Simulation summary

GGA-PBEsol gives the (110) V$_4$W$_3$Mn surface (P4/mmm) (t$_{film}$ = 10.6 Å) a computed bandgap energy of 0.00 eV.
r²SCAN gives the (100) surface of CaMg2Cu4 (I4/mmm) (16.4 Å film) an average nearest-neighbour interatomic distance of 2.555 angstrom, a height difference between the highest and lowest nuclei in the film of 15.34 angstrom and a closest atom–atom distance of 2.344 angstrom.
PBEsol+SOC gives the (110) thortveitite-type manganese pyroarsenate surface (t$_{film}$ = 5.2 Å) (remark: not the ground state) a net magnetic moment μ of 0.91 μB/atom.
GGA-PBEsol predicts that La2PdZn (P21/m) has a bulk modulus K of 51 GPa.